Calculations on H interstitial in amorphous Sn-Zn-O (Sn:Zn = 1:2) (sample of 18 electron-trapping sites, Fermi energy at the conduction band edge) with HISS (remark: a learned potential made the glass; not checked against measurements) yield a percentage of sites with q = +1 as the lowest-energy charge state of 83 % and a percentage of sites with q = -1 as the lowest-energy charge state of 17 %.

Calculations on an H at an O vacancy site in amorphous In La oxide with In and La in the atomic ratio 5:1 (sample of 5 electron-trapping sites, Fermi energy at the conduction band edge) with HSE06 hybrid DFT (remark: a learned potential made the glass; not checked against measurements) yield a percentage of sites with q = +1 as the lowest-energy charge state of 100 %.